* PbSnSeS, 2D sheet: GGA-PBEsol mean distance to the nearest neighbour 2.657 Å, height between the outermost atoms 2.892 Å, lattice constant a 5.951 Å, lattice constant b 5.951 Å, mean distance from S to its nearest neighbour 2.595 Å, mean distance from Se to its nearest neighbour 2.718 Å